We ran r2SCAN (our DFT code, on VASP's structure) on B-doped a-Ti<sub>0.50</sub>Si<sub>0.50</sub>/Si contact sample 15 (dopant on Si site 1, layer 1, coordination: 2 Ti + 3 Si) and found that its impurity segregation energy from the bulk is -1.09 eV and its change in electron Schottky barrier height is -0.0526 eV.
When Ga replacing Si in the amorphous layer at the Ti<sub>0.50</sub>Si<sub>0.50</sub>/Si interface (site 6, 7-fold Ti coordination, sample 15) is calculated with PET-MAD (a learned potential, unrelaxed), the impurity segregation energy from the bulk is 0.44 eV.
We ran PET-MAD (a learned potential, unrelaxed) on B for Si in plane 3 (site 1, with 4 Si as neighbours) at a contact of amorphous Ni0.50Si0.50 on Si, sample 1 and found that its impurity segregation energy from the bulk is -0.0828 eV.
When the Ga-on-Ge defect in atomic layer 3 (site 5, next to 2 Ge and 2 Si atoms) of the Si<sub>0.5</sub>Ge<sub>0.5</sub>/amorphous Ti<sub>0.50</sub>(Si,Ge)0.50 junction, wide sample 7 is calculated with HSE06 with spin–orbit coupling (our DFT code), the impurity segregation energy from the bulk is -0.365 eV and the change in electron Schottky barrier height is 0.233 eV.
When Se_Si in the film at the a-Ti<sub>0.50</sub>Si<sub>0.50</sub>/Si interface (wide sample 5, site 12, coordination: 4 Ti, 1 Si) is calculated with r2SCAN (VASP, relaxed), the impurity segregation energy from the bulk is -2.02 eV, the change in electron Schottky barrier height is 0.0283 eV and the excess volume introduced by the dopant is 4.51 Å^3.
We ran PET-MAD (a learned potential, unrelaxed) on an amorphous Ti<sub>0.50</sub>(Si,Ge)0.50 contact on Si<sub>0.5</sub>Ge<sub>0.5</sub> (sample 12) with As next to 1 Ti, 1 Ge and 2 Si atoms at void site 1 of the film and found that its impurity segregation energy from the bulk is 1.33 eV.
When Al for Si in plane 3 (site 4, with 1 Ti and 4 Si as neighbours) at a contact of amorphous Ti0.50Si0.50 on Si, sample 1 is calculated with HSE06 with spin–orbit coupling, the impurity segregation energy from the bulk is -1.53 eV and the change in electron Schottky barrier height is 0.335 eV.
We ran r2SCAN (VASP, relaxed, force limit: 0.01) on Sb for Si in plane 1 (site 5, with 1 Ti and 4 Si as neighbours) at a contact of amorphous Ti0.50Si0.50 on Si, wide sample 6 and found that its impurity segregation energy from the bulk is -0.535 eV, its change in electron Schottky barrier height is -0.0821 eV and its excess volume introduced by the dopant is 7.99 Å^3.
When P substituting for Si in plane 4 (site 4, 4 Si neighbors) at the a-Ti<sub>0.50</sub>Si<sub>0.50</sub>/Si interface, sample 14 is calculated with r2SCAN (VASP, relaxed), the impurity segregation energy from the bulk is -0.236 eV, the change in electron Schottky barrier height is -0.452 eV and the excess volume introduced by the dopant is 0.473 Å^3.
We ran r2SCAN (VASP, relaxed) on P substituting for Ge in plane 3 of the Si<sub>0.5</sub>Ge<sub>0.5</sub>/amorphous Ti<sub>0.50</sub>(Si,Ge)0.50 interface (site 4, coordinated by 4 Si, sample 2) and found that its impurity segregation energy from the bulk is -0.0953 eV, its change in electron Schottky barrier height is -0.242 eV and its excess volume introduced by the dopant is -0.0602 Å^3.
We ran PET-MAD (a learned potential, unrelaxed) on the carbon impurity in an open-volume site of an amorphous Ti<sub>0.33</sub>Si<sub>0.67</sub> contact film on silicon (site 3, empty coordination shell, sample 4) and found that its impurity segregation energy from the bulk is 1.22 eV.
When the sulfur dopant replacing silicon at site 1 of plane 1, next to 2 Ti, 2 Ge and 1 Si atoms, at the interface between Si<sub>0.5</sub>Ge<sub>0.5</sub> and amorphous Ti<sub>0.50</sub>(Si,Ge)0.50 (sample 10) is calculated with r2SCAN (VASP, relaxed, force limit: 0.01), the impurity segregation energy from the bulk is -2.74 eV, the change in electron Schottky barrier height is -0.0161 eV and the excess volume introduced by the dopant is -2.81 Å^3.